First-principles data

## Tl3Zn2F7 (R3m, No. 160)
HSE results
computed Eg: 4.86 eV

## Li7Cr2Mn4P6 (P1)
r²SCAN results
maximum local magnetic moment: 3.74 Bohr magnetons
magnetic polarization J: 0.00 T
abs((N_↑ − N_↓)/(N_↑ + N_↓)) at EF: 0.0 %